{"compound": "InAl3As4", "space_group": "P-43m", "system": "Bi on Al's site, an ordered alloy", "method": "r2SCAN with HSE06 band edges", "zero-phonon line energy E_ZPL for capture of an electron by the defect with charge +1 [eV]": 1.23, "relaxation energy E_rel (electron capture, initial charge +1) [eV]": 0.14, "average phonon energy for electron capture in charge state +1 [meV]": 32, "Huang–Rhys factor S (lower bound, electron capture, q = +1)": 4.5, "classical energy barrier to non-radiative electron capture by the defect in charge state +1 [eV]": 2.06, "photoluminescence linewidth at room temperature for recombination of a conduction-band electron with the defect in charge state +1 [eV]": 0.22}